- wurtzite aluminum nitride (P63mc), Sc_Al-N_i associate, charge +2, spin 1/2, about Cs symmetry, nucleus: N with 4 Al at 1.84 to 1.91 Å, 3.02 Å from the atom with the most spin, mean of 2 alike: DD-PBE0 on HSE06 geometries isotropic hyperfine parameter A_iso of ¹⁴N 2.19 MHz, ¹⁴N dipolar HFCC A_dip (A∥ = A_iso + 2A_dip) 0.97 MHz, Voronoi spin population of the atom 0.016 electrons